Within PBEsol, HfMoS4 (space group P-4m2) is found to have a formation energy from the elements of -0.78 eV/atom.